PbSnSTe (Pm, #6) (2/2 SL) was studied in MACE-MPA-0 (machine-learned potential), where its formation enthalpy equals -0.4 eV atom⁻¹.

Within MACE-MPA-0 (machine-learned potential), magnesium copper tin silicide (Mg₂Cu₄SnSi) (P6̄m2, #187) (1/1 SL) is found to have a highest phonon frequency at q = 0 for the cell used in the calculation of 294.2 cm⁻¹.